SrMg2Au2Ge2 in R-3m by DFT (r2SCAN) => wavelength of the dip in reflectivity 460 nm, reflectance at the local minimum of the reflection spectrum 36 %
La2Be2O5 in C2/c by DFT (r2SCAN) => r2SCAN gap without SOC 4.44 eV